First-principles data

1. V_O + 2 F near the a-HfO2/a-InGa3Zn2O8 interface, 1.4 Å into the amorphous InGa3Zn2O8 from interface 1: HSE (remark: one site in one model; shallow levels aren't counted) stable charge across the gap of amorphous InGa3Zn2O8 0.00 e
2. dimerized Ge(100)-(2×1) with one terminal Ge-Br bond per dimer atom, etch step (*Ge)2(*GeBr)GeBr + HBr(g) → (*Ge)2GeBr2 + *GeHBr (HBr breaking the Ge-Ge dimer bond), 1.28 nm² cell: HSE06-D3(BJ)//r2SCAN+rVV10 (remark: r2SCAN+rVV10 missed its lab check on barriers) activation barrier (from the adsorbed state) 1.88 eV, transition-state energy (relative to the separated reactants) 1.65 eV, reverse barrier 1.30 eV, overall barrier (largest rise from any state to a later one) 1.88 eV